DFT-r2SCAN run on Y8C4Bi (space group C2/m) finished: (ρλ)_max (worst transport axis) = 74.3 ×10⁻¹⁶ Ω m², transport spin polarization Pt = 27 %